| Compound | Space group | System | Functional | Remark | Result |
|---|---|---|---|---|---|
| CdGaSbS | R3m | - | OFR2 | doubtful: the gap is so narrow that the bands may be inverted | hole mass (harmonic mean over directions) 0.093 m_e |
| Cu4UO5 | I4/m | - | r2SCAN+D4 | doubtful | hole mass (harmonic mean over directions) 2.495 m_e |
| SrTiP2O8 | P-3m1 | - | DFT (PBEsol) | doubtful | hole mass (harmonic mean over directions) 1.952 m_e |
| La2Hf2O5Se2 | I4/mmm | -1.5% biaxial strain in the (001) plane | DFT (r2SCAN) | - | hole mass (harmonic mean over directions) 0.575 m_e; energy relative to the unstrained cell 5.752 meV/atom; mean in-plane stress, positive in tension -3.253 GPa |